First-principles data

[HSE] Si dangling bond (backed by two Ge and one Si) with B in place of the Si near the interface of HfO2/SiO2 on Si0.75Ge0.25(001) strained to Si, 0.6 Å into the Si0.75Ge0.25 from interface 4, the lower (001) face of Si0.75Ge0.25 against SiO2 (remark: one site in one model; this method missed its lab check): transition level above valence band of Si0.75Ge0.25 (0/-1) = 0.63 eV
[TASK] O vacancy near the interface of SiO2 on Si0.75Ge0.25(001) strained to Si, 2.1 Å into the amorphous SiO2 from interface 2, at a site bonded to 2 Si (remark: one site in one model; one charge is only metastable; the same calculation in HSE06 missed its lab check): transition level above valence band of Si0.75Ge0.25 (+2/+1) = -1.15 eV, transition level above valence band of Si0.75Ge0.25 (+2/0) = -2.17 eV, transition level above valence band of Si0.75Ge0.25 (+1/0) = -3.19 eV